- intermetallic Mo3Al (space group No. 223), vanadium diffusion by exchange with a vacancy, on the Mo sublattice, in a pair with one Mo vacancy: DFT-r2SCAN Q_Bader(V), lowest-energy state 0.70 e, μ(V) in the lowest-energy state 0 Bohr magnetons, relaxation volume in the lowest-energy state -6.1 Å³, shortest V-Mo distance in the lowest-energy state 2.43 angstrom, shortest V-Al distance in the lowest-energy state 2.74 angstrom
- aminated m-HfO2(001) surface with bridging NH2 and bridging OH coverages of 3.8 and 3.8 nm⁻², respectively, surface Hf atom (bonded to 5 O, and to O of the adsorbate; 1.4 Å below the adsorbate-free surface's top heavy atom) beside reacted atomic O (turned into H2NO (with NH2 from the slab, on Hf)), surface concentration Γ = 0.95 nm⁻²: r2SCAN on r2SCAN+rVV10 geometries (remark: the surface is metastable, as it has a lower form; other products may be lower) ground-state q_Bader(Hf) 2.60 e, Hf Bader charge (core-hole state, incl. hole charge) 2.73 e